Computed values

HSE06 gives Cs₂RbAg₃As₂ (R-3m, No. 166) a ρ of 5.098 g/cm3, a mean distance to the closest neighbouring atom of 3.001 angstrom, a lattice parameter along the a axis of 6.502 angstrom, a lattice constant c of 22.02 angstrom, an average bond length from Cs to its 14 closest atoms of 3.873 angstrom and an average bond length from Rb to its 14 closest atoms of 4.126 angstrom.
PET-MAD-S 1.6 (machine-learned potential) gives Be2Zn2TeS3 (Cm) an incompressibility of 73 GPa.